Computed values

orthorhombic Bi2TeO6(110) deposited on tetragonal ZnCN2(100); r2SCAN+rVV10 with HSE06 band edges; valence-band edge of Bi2TeO6 above that of ZnCN2: -0.872 eV; conduction-band edge of Bi2TeO6 above that of ZnCN2: -2.83 eV